{"compound": "Mg4Rh2AuCu", "space_group": "R-3m", "system": "neutral Au vacancy, 32-atom cell", "method": "optB86b-vdW", "density of states within about 0.4 eV of the Fermi level [states/eV per atom]": 0.377}
{"compound": "EuAgCuGe2", "space_group": "F222", "method": "rev-vdW-DF2+U", "density of states within about 0.4 eV of the Fermi level [states/eV per atom]": 0.353, "spin polarisation near the Fermi level [%]": 7.34, "largest spin moment on one atom [μB]": 6.703}
{"compound": "Ga₂TeSe", "space_group": "C2/m", "method": "MS0", "remark": "doubtful: it includes the strain energy of another functional's geometry", "formation energy [eV per atom]": -0.44}
{"compound": "NiCuAl₃ (112̄0) surface", "space_group": "R3m", "system": "5.5 Å film", "method": "LDA", "remark": "doubtful: it includes the strain energy of another functional's geometry", "surface energy [J/m²]": 1.53}
{"compound": "SrCuAs", "space_group": "I4₁md", "system": "Lu incorporated on the Sr sublattice, 1 in 10", "method": "SevenNet-0 (machine-learned potential)", "substitution energy [eV]": 0.04}
{"compound": "TaTiSi", "space_group": "P4/mbm", "method": "HSE06", "formation energy [eV per atom]": -0.74}
{"compound": "MgHg2SSe2", "space_group": "Cmc21", "method": "r2SCAN", "electron effective mass [electron masses]": 0.10}
{"compound": "MgLa4Zn", "space_group": "P4/mmm", "system": "Al substituting for Mg, 1 in 4", "method": "r2SCAN", "density of states within about 0.4 eV of the Fermi level [states/eV per atom]": 1.167}
{"compound": "Sr₂PtH₆ (110) surface", "space_group": "Cmce", "system": "10.2 Å film", "method": "TASK", "electron affinity [eV]": 0.93}
{"compound": "LaCo₂Ga₅ (010) surface", "space_group": "Immm", "system": "17.1 Å film", "method": "BEEF-vdW", "work function [eV]": 4.20}
{"compound": "Cd₂STe", "space_group": "I4̄2d", "method": "N12-SX", "calculated band gap [eV]": 1.63}
{"compound": "IrCoGe2", "space_group": "P4/mmm", "method": "PBEsol", "density of states within about 0.2 eV of the Fermi level [states/eV per atom]": 0.741, "mean Fermi velocity [10⁵ m/s]": 4.132, "spin polarisation near the Fermi level [%]": -15.22, "shear modulus (Hill average) [GPa]": 41.52, "Young's modulus (Hill average) [GPa]": 116.4, "elastic constant C11 [GPa]": 275.1}
{"compound": "CsBeCl3", "space_group": "C2/m", "system": "Br substituting for Cl (3-fold site), 1 in 18", "method": "SCAN+rVV10", "remark": "doubtful: it includes the strain energy of another functional's geometry", "substitution energy [eV]": 0.53}
{"compound": "perovskite RbMnF3", "space_group": "Pm-3m", "method": "PBEsol", "remark": "not the ground state", "volume [Å³ per atom]": 15.1}
{"compound": "kesterite-type CZTSe", "method": "r2SCANh", "calculated gap between filled and empty levels [eV]": 0.640}
{"compound": "CdHg2S3", "space_group": "Imm2", "system": "(100) surface, 12.4 Å film", "method": "PBEsol", "surface energy [J/m²]": 0.30}